{"formula": "Sr2TiNbO6", "sg": "P4/mmm", "case": "uniaxial strain ε = +2.4% along [001]", "xc": "PBEsol", "a [Å]": 3.945, "lattice parameter c [Å]": 8.106, "volumetric mass density [g cm⁻³]": 5.425, "mean distance to the closest neighbouring atom [Å]": 2.134, "minimum first-shell distance around Nb [Å]": 1.972, "distance from Nb to its farthest first-shell neighbor [Å]": 2.033}
{"formula": "Sc3In2N5", "sg": "R-3m", "case": "biaxially strained by +0.8% in the (0001) plane", "xc": "PBEsol", "a [Å]": 3.247, "lattice parameter c [Å]": 39.02, "volumetric mass density [g cm⁻³]": 6.075, "mean distance to the closest neighbouring atom [Å]": 2.271, "minimum first-shell distance around In [Å]": 2.314, "distance from In to its farthest first-shell neighbor [Å]": 2.317}
{"formula": "ZnCuRh4O8", "sg": "F-43m", "case": "biaxially strained by -1.2% in the (111) plane", "xc": "PBE", "a [Å]": 8.587, "volumetric mass density [g cm⁻³]": 7.016, "mean distance to the closest neighbouring atom [Å]": 2.029, "minimum first-shell distance around Zn [Å]": 2.006, "distance from Zn to its farthest first-shell neighbor [Å]": 2.016}
{"formula": "GdPt2AgZn2", "sg": "Imm2", "xc": "PBE", "a [Å]": 5.261, "lattice parameter b [Å]": 5.565, "lattice parameter c [Å]": 7.228, "volumetric mass density [g cm⁻³]": 12.34, "mean distance to the closest neighbouring atom [Å]": 2.720, "minimum first-shell distance around Zn [Å]": 2.610}
{"formula": "AuAg2CuIn", "sg": "R3m", "xc": "r²SCAN", "a [Å]": 2.971, "lattice parameter c [Å]": 34.20, "volumetric mass density [g cm⁻³]": 11.26, "mean distance to the closest neighbouring atom [Å]": 2.791}
{"formula": "BiSbAs2O10", "sg": "P-1", "case": "biaxially strained by +1% in the (100) plane", "xc": "PBE", "a [Å]": 5.529, "lattice parameter b [Å]": 5.824, "lattice parameter c [Å]": 7.473, "volumetric mass density [g cm⁻³]": 5.044, "mean distance to the closest neighbouring atom [Å]": 1.805, "minimum first-shell distance around Bi [Å]": 2.089}
{"formula": "Cs2PtCl3F3", "sg": "Fmm2", "xc": "r²SCAN", "remark": "doubtful", "a [Å]": 9.217}
{"formula": "trigonal GST", "case": "uniaxial strain ε = -2% along [11-20]", "xc": "rev-vdW-DF2", "a [Å]": 4.266, "lattice parameter c [Å]": 17.27, "volumetric mass density [g cm⁻³]": 6.339, "mean distance to the closest neighbouring atom [Å]": 2.986, "minimum first-shell distance around Te [Å]": 2.970, "distance from Te to its farthest first-shell neighbor [Å]": 3.190, "experimental value": "unstrained Ge2Sb2Te5 (stable trigonal, P-3m1): a = 4.2, c = 17.2 Å (electron diffraction); unstrained Ge2Sb2Te5 (trigonal, P-3m1): density 6.441 g/cm³ (X-ray density)"}